Simulation summary

Formula; Space group; Case; Functional; Unit cell dimension a [Å]; Unit cell dimension c [Å]; Mean dopant–neighbour distance over the 8 closest atoms [Å]; Relative change in volume per atom [%]
tetragonal Fe4Co4PtNi; P4mm; chromium substituting for iron (site 1 of 4), 1/16 substitution; DFT-r2SCAN; 2.847; 14.53; 2.487; 0.354